Q: What does optPBE-vdW give for MoPt₂Se₅Te (Cm) (+1.5% uniaxial strain along [010], other dimensions held)?
A: The strain energy is 1.705 meV per atom and the tension-positive uniaxial stress is 1.559 GPa.

Q: What does SevenNet-l3i5 (machine-learned potential) give for LiAg₆Al (P4/mmm)?
A: The mean atomic volume is 17.2 Å³ per atom.

Task: estimate the DFT-LDA result for Pb₂HgS₂I₂ (C2/m).
Answer: bulk modulus K 33 GPa

In the lab, unstrained HfO2 (monoclinic, P21/c) shows a band gap of 5.7 eV.
Task: estimate the HSE06 hybrid DFT result for t-HfO₂ (+1.5% shear strain between [001] and [110]).
Answer: calculated energy band gap 6.37 eV

Task: estimate the optB88-vdW result for anti-NiAs-type NbN (+3% uniaxial strain along [11-20], other dimensions held).
Answer: average DOS within approximately ±0.2 eV of the Fermi level 0.227 states/eV per atom, mean carrier speed at the Fermi energy 4.295 10⁵ m/s, strain energy 16.69 meV per atom and tension-positive uniaxial stress 15.68 GPa

Q: What does rVV10 give for C₄H₈N₂O₂Se (P1̄) (remark: doubtful)?
A: The hole effective mass (harmonic mean over directions) is 3.342 m₀.

Task: estimate the DFT-LDA result for theta-TaN (P-6m2).
Answer: average DOS within approximately ±0.2 eV of the Fermi level 0.037 states/eV per atom

Task: estimate the DFT (PBEsol) result for W₃ReO₁₂ (Cm).
Answer: average DOS within approximately ±0.4 eV of the Fermi level 0.119 states/eV per atom

Task: estimate the HSE06 hybrid DFT result for Sr₆TaO₈ (Fm3̄m) (remark: doubtful: it includes the strain energy of another functional's geometry).
Answer: enthalpy of formation -2.83 eV atom⁻¹

Q: What does PET-OMat-S (machine-learned potential) give for Ba₂LuGaAu₂Te₆ (C2/m)?
A: The mean atomic volume is 31.4 Å³ per atom.

Task: estimate the LMBJ result for Cd₄SSeTe₂ (P4̄m2).
Answer: hole effective mass (harmonic mean over directions) 0.369 m₀

Task: estimate the HSE12 result for Pt7Cu (Fm-3m) (at 10 GPa).
Answer: average DOS within approximately ±0.2 eV of the Fermi level 0.581 states/eV per atom

Task: estimate the rev-vdW-DF2 result for Mo₃ReS₈ (P6̄m2).
Answer: average DOS within approximately ±0.4 eV of the Fermi level 0.293 states/eV per atom

Task: estimate the r2SCAN meta-GGA result for CoPtAs (F4̄3m) (on the lattice of CoNiAs).
Answer: average DOS within approximately ±0.2 eV of the Fermi level 0.460 states/eV per atom, mean carrier speed at the Fermi energy 4.877 10⁵ m/s, spin polarization around the Fermi energy 55.16 %, arithmetic mean of the Voigt and Reuss shear moduli 40.09 GPa, Hill-averaged Young's modulus 116.0 GPa and elastic stiffness constant C11 388.0 GPa

Task: estimate the r2SCAN+rVV10 result for Pb₃Cd₂S₅ (R3m).
Answer: hole effective mass (harmonic mean over directions) 0.873 m₀

Task: estimate the DFT (PBEsol) result for MgTaPt₆ (P4/mmm).
Answer: frequency of the lowest Γ-point optical mode (negative values denote imaginary frequencies) 94.97 cm-1